DFT results

compound & system & method & remark & coverage-dependent reaction energy per added molecule (0 to 0.7 molecules per nm²) [eV] & coverage-dependent reaction energy per added molecule (0.7 to 1.4 molecules per nm²) [eV] & coverage-dependent reaction energy per added molecule (1.4 to 2.1 molecules per nm²) [eV] & coverage-dependent reaction energy per added molecule (2.1 to 2.8 molecules per nm²) [eV] & coverage-dependent reaction energy per added molecule (2.8 to 3.4 molecules per nm²) [eV] \\
\hline
amorphous SiO2 with 4.1 OH per nm² & inhibitor layer of HCOOH (bound by HCOOH + OH* → CHO2* + H2O), 1.45 nm² cell & optB88-vdW//r2SCAN+rVV10 & r2SCAN+rVV10 missed its lab check on layers' densities and losses; one patch of a glass that a learned potential made; the slab has a lower form & -0.08 & 0.13 & 0.26 & 0.26 & 0.34 \\